First-principles data

a-SiO2 (4.1 OH/nm²), reaction O-H* + Ru(dmbd)(CO)3 → O-Ru(CO)3(dmbd·H)* (Ru(dmbd)(CO)3 = tricarbonyl(2,3-dimethylbutadiene)ruthenium) at a full inhibitor layer of acetic acid (bound by AcOH + OH* → C2H3O2* + H2O; 3.4 per nm²), less one molecule per cell,, slab cell with a surface area of 1.45 nm²
functional: r²SCAN+rVV10
remark: one patch of a glass that a learned potential made; the slab has a lower form
Bader charge of the reacting O atom at the transition state: -1.53 e
Bader charge of the reacting H atom at the transition state: 0.28 e
Bader charge of the reacting Ru atom at the transition state: 0.96 e
Bader charge of the reacting C atom at the transition state: -0.23 e